tetragonal FHg in I4/mmm, at a pressure of 1.5 GPa / GW (G₀W₀@r2SCAN) / calculated energy gap: 3.21 eV
orthorhombic Fe2Pd5 in Immm, fixed Fe2Co5 cell / PBEsol / density of states within about 0.2 eV of the Fermi energy: 0.849 states/eV per atom / near-E_F spin polarization: 16.22 % / highest spin magnetic moment among all atomic sites: 2.566 μB